Within rev-vdW-DF2, the reaction HI* → H* + I* on Mo(110) precovered with 2.3 acac per nm² (1.75 nm² cell, acac: acetylacetonate) (remark: this method missed its lab check on clean surfaces' barriers; the layer has a lower arrangement that the search missed; the clean surface was searched harder than the layer; the saddle is mainly another motion than the bond's breaking; the clean surface's cell may differ in width; the clean surface's value is doubtful) is found to have a transition-state destabilization relative to the clean surface, both energies referenced to the gas (positive = less stable) of 0.85 eV.